First-principles data

Task: estimate the OFR2 result for VPd3 [Pm-3m].
Answer: magnetic moment 0.32 μB/atom